Computed values

HSE06 predicts that a defect pair of a La substitutional on Hf and an O vacancy in monoclinic HfO₂ (on the O site with 3 Hf neighbours at a mean 2.08 Å, net spin 0 μB at charge +1 and 1 μB at charge 0) (remark: from an extrapolated curve; such barriers missed their lab check, and real ones can be far lower) has a classical electron-capture energy barrier from the crossing of the configuration-coordinate curves, initial charge +1 of 0.05 eV.
r2SCAN+rVV10//rev-vdW-DF2 gives the overall reaction Ta(CH₃)₃Cl₂(g) + (9/4) SiH₃CH₃(g) = TaSi₂(s) + (1/4) SiCl₂(g) + (21/4) CH₄(g) + (3/2) HCl(g) (remark: this method missed its lab check, putting depositions too far uphill) an electronic energy change of the reaction, ΔE of -3.15 eV, a Gibbs free energy of reaction at 200 °C and 1 bar partial pressure of each gas of -4.63 eV, a Gibbs free energy of reaction at 300 °C and 1 bar partial pressure of each gas of -4.99 eV and a Gibbs free energy of reaction at 400 °C and 1 bar partial pressure of each gas of -5.34 eV.
r²SCAN gives O vacancy with 2 added F atoms near the amorphous Al₂O₃/amorphous InGaZn₄O₇ interface (1.9 Å into the amorphous Al2O3 from interface 1) (remark: one site in one model; one charge is only metastable; the glass itself may hold the carrier; the same calculation in HSE06 missed its lab check) a thermodynamic transition level ε(+1/0) relative to the valence band maximum of amorphous InGaZn₄O₇ of -0.27 eV.
rev-vdW-DF2 with HSE06 band edges gives Br on O's site in rutile SnO2 [P42/mnm] (with the pure elements as reservoirs) (remark: not converged with the cell's size; not checked against measurements) a formation energy for EF in the middle of the band gap of 4.24 eV and a favored charge state for the Fermi level at the gap center of 1 e.
PBEsol on rescaled r2SCAN geometries predicts that the V_Pd–O complex in Pd₂Si [P-62m] (the lowest of the inequivalent Pd sites) (remark: not checked against measurements; the whole cell distorts, so it may depend much on the cell's size) has a log₁₀(N_vac/N_host) for a trapped O fraction of 0.5 at T = 100 °C of -15.7, a log₁₀(N_vac/N_host) for a trapped O fraction of 0.5 at T = 400 °C of -8.7 and a log₁₀(N_vac/N_host) for a trapped O fraction of 0.5 at T = 800 °C of -5.4.
a collision-limit estimate on CCSD(T)//PBE0-D3(BJ) with Lindemann falloff gives the gas-phase reaction MoO2Cl2 → MoOCl2 + O (remark: not checked against measurements) an upper-limit log10 k (k in s⁻¹) at 300 °C with 100 Pa of N₂ as bath gas of -36.2.
HSE06 (partly with r2SCAN force constants) + T-matrix and Boltzmann transport predicts that F on P's site in zinc-blende AlP [F-43m] (neutral, F relaxed off the site, like an interstitial beside a vacancy, 1e20 defects/cm³) (remark: the same calculation in r2SCAN missed its lab check) has an average inverse phonon lifetime due to defects at 1 THz of 0.30 ns⁻¹, an average inverse phonon lifetime due to defects at 1.5 THz of 2.0 ns⁻¹, an average inverse phonon lifetime due to defects at 2 THz of 10 ns⁻¹, an average inverse phonon lifetime due to defects at 3 THz of 120 ns⁻¹, an average inverse phonon lifetime due to defects at 4 THz of 94 ns⁻¹ and an average inverse phonon lifetime due to defects at 6 THz of 140 ns⁻¹.
transition-state theory on optB88-vdW//r2SCAN+rVV10 gives the reaction N-H* + Ru(dmpd)2 → N-Ru(dmpd)* + Hdmpd (Ru(dmpd)2 = bis(2,4-dimethylpentadienyl)ruthenium) on AlN(0001) with three NH₂ and one NH₃ per four surface Al atoms (1.00 nm² cell, gas at 10 Pa) (remark: r2SCAN+rVV10 missed its lab check on sticking probabilities; a lower path may exist; an upper limit; the polar slab has an unscreened field) a log10 of net reaction events per site per second at 150 °C, disregarding competing reactions of -20.9, a log10 of net reaction events per site per second at 250 °C, disregarding competing reactions of -17.1, a log10 of net reaction events per site per second at 350 °C, disregarding competing reactions of -14.5 and a log10 of net reaction events per site per second at 450 °C, disregarding competing reactions of -12.5.